Calculated properties

| formula | symmetry | case | theory | result |
|---|---|---|---|---|
| Ca4Ga2Al | R-3m | (10-11) surface, 13.1 Å film | PBEsol+D3(BJ) | E_vac − EF 3.0 eV |
| VIr3 | Pm-3m | Mg substituting for V, 25% Mg | r²SCAN | density of electronic states g(E) within roughly 0.4 eV on either side of the Fermi level 0.680 states/eV per atom |